Computed values

1. Pt2AgS4 [I41/amd], Cl substituting for S, 1 in 16: HSE06 hybrid DFT ΔE_sub -1.15 eV
2. monoclinic VPt2Se4Te2 [C2/m], S incorporated on the Te sublattice, 1 out of 6: vdW-DF2 (remark: doubtful: it includes the strain energy of another functional's geometry) ΔE_sub -0.73 eV
3. stannite CuZn2InS4 [I-42m], Hg substituting for Zn, 1 in 8: MS-PBEl (remark: doubtful: it includes the strain energy of another functional's geometry) ΔE_sub 1.39 eV
4. tetragonal HfNb2CN2 [I4mm], F incorporated on the C sublattice, 1 out of 5: BEEF-vdW (remark: doubtful: it includes the strain energy of another functional's geometry) ΔE_sub -1.20 eV
5. trigonal Hf3Rh2In3 [P31m], Sn incorporated on the In sublattice, 1 out of 18: DFT-LDA (remark: doubtful: it includes the strain energy of another functional's geometry) ΔE_sub -0.23 eV
6. monoclinic Ag2Ga2STe3 [C2], P incorporated on the Te sublattice (site 1 of 2), 1 out of 12: DFT (PBEsol) ΔE_sub 0.85 eV
7. cubic Ra2ScWO6 [Fm-3m], Ta incorporated on the W sublattice, 1 out of 4: PET-MAD-S 1.6 (machine-learned potential) ΔE_sub -3.29 eV
8. trigonal Sc2C [P-3m1], Ti incorporated on the Sc sublattice, 1 out of 18: r2SCAN-L (remark: doubtful: it includes the strain energy of another functional's geometry) ΔE_sub 0.06 eV
9. Hf3Ni2Si4 [C2/m], Al substituting for Si (3-fold site), 1 in 12: DFT (PBEsol) ΔE_sub 0.76 eV
10. rhombohedral LiLuC2O6 [R-3], Pb incorporated on the Lu sublattice, 1 out of 4: r2SCAN+rVV10 ΔE_sub 7.73 eV
11. Ca2RuIr3Si4 [P-4m2], Ni substituting for Ru, 1 in 4: DFT (PBEsol) ΔE_sub 0.22 eV
12. A15 V3Sb, Sn incorporated on the Sb sublattice, 1 out of 8: r2SCAN+D3(BJ)+SOC ΔE_sub 0.67 eV
13. tetragonal Au2Ag3 [I4/mmm], Cd incorporated on the Ag sublattice (next to 8 Ag and 4 Au), 1 out of 15: DFT (PBEsol) ΔE_sub -0.31 eV
14. tetragonal CrAl3 [I4/mmm], Mn incorporated on the Cr sublattice, 1 out of 8: r2SCAN meta-GGA ΔE_sub -0.35 eV
15. famatinite Cu3SbS4 [I-42m], Zr substituting for Sb, 1 in 4: HSE06 hybrid DFT (remark: doubtful: it includes the strain energy of another functional's geometry) ΔE_sub -3.41 eV
16. orthorhombic SrCa2ZnO4 [Cmcm], Hg incorporated on the Zn sublattice, 1 out of 4: HSE06 hybrid DFT ΔE_sub 3.37 eV
17. Heusler TiCo2Al, In incorporated on the Al sublattice, 1 out of 8: MACE-MPA-0 (machine-learned potential) ΔE_sub 1.69 eV
18. tetragonal ZrHg [P4/mmm], Hf incorporated on the Zr sublattice, 1 out of 16: r2SCAN+rVV10 ΔE_sub 0.31 eV
19. hexagonal Hf6Zr2Mn [P-62m], Ta incorporated on the Zr sublattice, 1 out of 6: DFT (PBEsol) ΔE_sub 0.28 eV
20. orthorhombic SrScPO [Pmc21], S incorporated on the O sublattice, 1 out of 8: r2SCAN meta-GGA ΔE_sub 2.89 eV
21. rhombohedral Ag5Al3 [R3m], Ga incorporated on the Al sublattice (site 1 of 3), 1 out of 12: OFR2 (remark: doubtful: it includes the strain energy of another functional's geometry) ΔE_sub 0.15 eV
22. monoclinic Pd3Pt2NiGe3 [Pm], Ir incorporated on the Pt sublattice (4-fold site), 1 out of 8: DFT (PBEsol) ΔE_sub 0.65 eV
23. monoclinic Mg2Si2P3As [C2], Te incorporated on the P sublattice (site 2 of 2), 1 out of 12: DFT-LDA (remark: doubtful: it includes the strain energy of another functional's geometry) ΔE_sub 1.28 eV
24. Pb7S2Se3Te2 [P-1], Br substituting for Se (site 1 of 2), 1 in 6: SCAN (remark: doubtful: it includes the strain energy of another functional's geometry) ΔE_sub 0.00 eV